Calculated properties

When Al5Cu7Zr (Cm) is calculated with optB88-vdW, the near-Fermi-level density of states (DOS, window half-width ≈ 0.4 eV) is 0.296 states/eV per atom.